{"formula": "Zn4SeS3", "sg": "P-43m", "case": "interstitial Al, an ordered alloy", "xc": "HSE06", "remark": "the guest may have taken a host atom's site", "distance from the Al atom to its nearest neighbour, S (charge +1) [Å]": 2.36}